Simulation summary

Fe₆In₂Sn₃Pb (Imm2) | PET-OMat-S (machine-learned potential) (remark: not the ground state) | polycrystalline shear wave velocity: 2.431 km/s | Debye temperature from elastic constants: 304.4 K
Ir₃Si (I4/mcm), substitutional cobalt impurity at the silicon site (Co_{Si}), 1 in 8 | DFT-PBEsol | energy of substitution: 2.86 eV
La₂PdAl₆, (10-10)-oriented film, about 10 Å thick (on the ordered crystal's own axes), with Ga for the outermost Al | DFT-PBEsol | WF: 3.10 eV
CoNi₂Zn(100) (I4/mmm), 3.5 Å film | DFT-r2SCAN | total magnetic moment per atom: 0.76 μB/atom
Fr₂Na₃I₅(010) (C2/m), 4.9 Å film | HSE03 (remark: doubtful: it includes the strain energy of another functional's geometry) | E_surf: 0.10 J m-2
Hf₆C₃N₂O(100) (C2/m), 13.7 Å film | r²SCAN+rVV10 | E_surf: 2.36 J m-2
In₄P₃As (Pmm2), substitutional germanium impurity at the arsenic site (Ge_{As}), 1 in 4 | DFT-HSE06 (remark: doubtful: it includes the strain energy of another functional's geometry) | energy of substitution: 1.92 eV
ZrPd₅As (P4/mmm), substitutional tantalum impurity at the zirconium site (Ta_{Zr}), 1 in 4 | DFT-r2SCAN | DOS within ~0.4 eV of EF: 0.410 states/eV per atom
CsLaTe₂(11-20) (R-3m), 9.4 Å film | DFT-PBEsol | E_vac − E_VBM: 4.29 eV
In₂TeSe(11-20) (R-3m), 4.2 Å film | GAM | DOS within ~0.2 eV of EF: 0.515 states/eV per atom
Hf₂TiSiC₄(11-20) (P3m1), 8.5 Å film | vdW-DF3-opt1 (remark: doubtful: it includes the strain energy of another functional's geometry) | E_surf: 1.78 J m-2
barium diazide (BaN₆) (P2₁/m), (010) face, 10.8 Å film | DFT (LDA) | E_vac − E_VBM: 5.57 eV
monoclinic caesium tetraiodocadmate (P2₁/m), neutral iodine vacancy (V_{I}) (5-fold site), 28-atom cell | DFT-PBEsol | average outward displacement of the defect's nearest neighbors: 1.438 Å | maximum host-atom displacement: 1.448 Å
UAu₂(10-10) (P6/mmm), 8.3 Å film | rVV10 (remark: not the ground state) | computed VBM–CBM gap: 0.00 eV
zincblende indium monoarsenide, substitutional zirconium impurity at the indium site (Zr_{In}), 1 in 27 | DFT-HSE06 (remark: doubtful) | energy of substitution: 0.31 eV
LuCuO₃ (Pnma), substitutional fluorine impurity at the oxygen site (F_{O}) (next to 2 Cu), 1 in 24 | r²SCAN+rVV10 | net spin magnetic moment per cell: 0.996 μ_B | maximum site-projected spin moment: 0.259 μ_B
LaCoIrGe₂ (I-4m2), neutral cobalt on the germanium site (Co_{Ge}), 25-atom cell, from the pure elements | r²SCAN+rVV10 (remark: doubtful) | E_f: 1.68 eV
magnesium carbodiimide (MgCN₂) (R-3m), substitutional lead impurity at the magnesium site (Pb_{Mg}), 25% Pb | DFT-HSE06 | lattice parameter a: 3.472 Å | unit-cell parameter c: 14.28 Å | ⟨d⟩ from the doped site to its 6 NNs: 2.532 Å | volumetric strain based on volume per atom: 13.84 %
Ca₂MnI₆, neutral manganese vacancy (V_{Mn}) in a sheet, 36-atom cell | HLE16 (remark: doubtful: the moment doesn't fit the electron count, so bands are partly filled on this k-mesh) | net spin magnetic moment per cell: 16.64 μ_B | maximum site-projected spin moment: 4.599 μ_B
Pt₄Cu₅(001) (I4/mmm), 3.8 Å film | WC (remark: doubtful: it includes the strain energy of another functional's geometry) | E_surf: 2.36 J m-2
Mg₅TiIr₆(001) (Immm), 19.5 Å film | HISS (remark: doubtful: it includes the strain energy of another functional's geometry) | E_surf: 1.93 J m-2
BaSrZn2 (R3m), neutral Zn interstitial, 28-atom cell, from the pure elements | DFT-PBEsol | E_f: 0.11 eV
V₂RhPd₂(110) (I4/mmm), 5.7 Å film | DFT-PBEsol | DOS within ~0.2 eV of EF: 1.177 states/eV per atom
TaPd₆Te (P4/mmm), neutral palladium vacancy (V_{Pd}) (next to 8 Pd, 2 Ta and 2 Te), 32-atom cell | DFT-r2SCAN | DOS within ~0.4 eV of EF: 0.478 states/eV per atom